Calculated properties

Formula & Symmetry & Theory & C$_{46}$ [GPa] \\
\hline
BaBi2 & P21/m & r2SCAN+rVV10 & 3.1 \\